{"formula": "SrTaNO2", "sg": "Ima2", "xc": "SCAN+rVV10", "orientationally averaged effective hole mass (harmonic average) [m0]": 0.497}
{"formula": "Li4ZrS4", "sg": "I-42m", "xc": "HSE06 hybrid DFT", "computed VBM–CBM gap [eV]": 3.95}
{"formula": "LuAgS2", "sg": "I41md", "case": "external pressure of 6 GPa", "xc": "mBEEF", "orientationally averaged effective hole mass (harmonic average) [m0]": 0.475}
{"formula": "VCu", "sg": "P4/mmm", "xc": "optPBE-vdW", "V/N [Å³/atom]": 12.7}
{"formula": "Co4Pd3Ni2", "sg": "C2/m", "xc": "DFT-LDA", "net magnetic moment μ [μB per atom]": 1.02}
{"formula": "HfZrTaSe6", "sg": "P3m1", "case": "+1% biaxial strain in the (0001) plane, other dimensions held", "xc": "rev-vdW-DF2", "computed VBM–CBM gap [eV]": 0.00}
{"formula": "ordered NaTaSe1.5S0.5", "sg": "P3m1", "case": "-2% isotropic strain within the (0001) plane", "xc": "SevenNet-l3i5 (machine-learned potential)", "V/N [Å³/atom]": 19.6}
{"formula": "Sn3Ge2C7", "sg": "P3m1", "xc": "DFT (PBEsol)", "V/N [Å³/atom]": 13.2}